{"compound": "orthorhombic TaOsIr", "space_group": "Pnma", "method": "r2SCAN meta-GGA", "bulk modulus [GPa]": 275}
{"compound": "hexagonal KNa₂LaPd₆B₂", "space_group": "P6/mmm", "method": "r2SCAN meta-GGA", "net spin moment [μ_B/atom]": 0.0}